Within MS2, zinc-blende SiGe is found to have a highest zone-centre vibration of the computed cell of 429.7 cm⁻¹. WTeMoO9 (space group Amm2) was studied in PET-OMAD-S (machine-learned potential), where its highest zone-centre vibration of the computed cell equals 954.8 cm⁻¹. Within GGA-PBEsol, Zn$_4$SeS$_3$ (space group P$\bar{4}$3m) is found to have a highest zone-centre vibration of the computed cell of 312.1 cm⁻¹ and an energy of mixing from ZnS and ZnSe in the F-43m structure of 7.583 meV/atom. Within PET-MAD-S 1.6 (machine-learned potential), ZnCdTe2 (space group P-4m2) is found to have a highest zone-centre vibration of the computed cell of 172.5 cm⁻¹ and an energy of mixing from CdTe and ZnTe in the F-43m structure of 10.09 meV/atom. A 2D form of GaAl$_2$In$_3$Se$_6$ was studied in r²SCAN, where its highest zone-centre vibration of the computed cell equals 365.9 cm⁻¹. BiSbMnFeO$_6$ (space group R3) was studied in PET-OMat-S (machine-learned potential), where its highest zone-centre vibration of the computed cell equals 557.7 cm⁻¹. Nb$_3$O$_8$ (space group Cmmm) was studied in PET-OMat-S (machine-learned potential), where its highest zone-centre vibration of the computed cell equals 764.7 cm⁻¹. Al$_4$CdZnO$_8$ (space group F$\bar{4}$3m) was studied in AM05, where its highest zone-centre vibration of the computed cell equals 810.0 cm⁻¹ and its energy of mixing from CdAl2O4 and ZnAl2O4 in the Fd-3m structure equals 17.08 meV/atom. Within MACE-MPA-0+D3(BJ) (machine-learned potential), NbTaLiNaO$_6$ (space group C2) is found to have a highest zone-centre vibration of the computed cell of 746.8 cm⁻¹. HfSiO$_4$ (space group I4$_1$/amd) was studied in MACE-MPA-0 (machine-learned potential), where its highest zone-centre vibration of the computed cell equals 974.6 cm⁻¹. Within SevenNet-l3i5 (machine-learned potential), Sn$_4$SrBa$_3$O$_{12}$ (space group Im$\bar{3}$m) is found to have a highest zone-centre vibration of the computed cell of 683.1 cm⁻¹ and an energy of mixing from BaSnO3 and SrSnO3 in the Pm-3m structure of 0.663 meV/atom. Within DFT-LDA, SiGe$_7$ (space group P$\bar{4}$3m) is found to have a highest zone-centre vibration of the computed cell of 384.6 cm⁻¹ and an energy of mixing from Si and Ge in the Fd-3m structure of 3.603 meV/atom. Within PET-MAD-S 1.6 (machine-learned potential), GaAl$_3$P$_4$ (space group P$\bar{4}$3m) is found to have a highest zone-centre vibration of the computed cell of 431.0 cm⁻¹ and an energy of mixing from AlP and GaP in the F-43m structure of 0.507 meV/atom. Within r²SCAN, Al2Ga2Sb3Bi (space group Pmm2) is found to have a highest zone-centre vibration of the computed cell of 323.6 cm⁻¹ and an energy of mixing from Ga4Sb3Bi and Al4Sb3Bi in the Pmm2 structure of 4.541 meV/atom. ZnHg$_3$S$_2$Te$_2$ (space group Cm) was studied in r²SCAN, where its highest zone-centre vibration of the computed cell equals 264.5 cm⁻¹. Within r²SCAN, NaSbTeSe (space group P2/m) is found to have a highest zone-centre vibration of the computed cell of 188.5 cm⁻¹. Within SevenNet-0 (machine-learned potential), IrNi$_3$Ge$_2$Si$_2$ (space group I4mm) is found to have a highest zone-centre vibration of the computed cell of 295.7 cm⁻¹. Within GGA-PBEsol, TiSrO$_3$ (space group P4mm) is found to have a highest zone-centre vibration of the computed cell of 831.4 cm⁻¹. Nb$_2$Ag$_6$K$_3$PS$_{12}$ (space group I222) was studied in MACE-MPA-0 (machine-learned potential), where its highest zone-centre vibration of the computed cell equals 469.1 cm⁻¹ and its energy of mixing from KAg2PS4 and KAg2NbS4 in the I-42m structure equals 0.481 meV/atom. AlBN$_2$ (space group P$\bar{4}$m2) was studied in GGA-PBE, where its highest zone-centre vibration of the computed cell equals 926.9 cm⁻¹. Within GGA-PBE, Al$_4$YLa$_3$O$_{12}$ (space group Im$\bar{3}$m) is found to have a highest zone-centre vibration of the computed cell of 735.9 cm⁻¹. Within GGA-PBEsol, CdZnGe$_2$P$_4$ (space group I$\bar{4}$) is found to have a highest zone-centre vibration of the computed cell of 388.6 cm⁻¹ and an energy of mixing from CdGeP2 and ZnGeP2 in the I-42d structure of 9.246 meV/atom. HfZr3Se2S6 (space group C2) was studied in PET-OMAD-S (machine-learned potential), where its highest zone-centre vibration of the computed cell equals 382.1 cm⁻¹. GaSb was studied in rev-vdW-DF2, where its highest zone-centre vibration of the computed cell equals 188.7 cm⁻¹.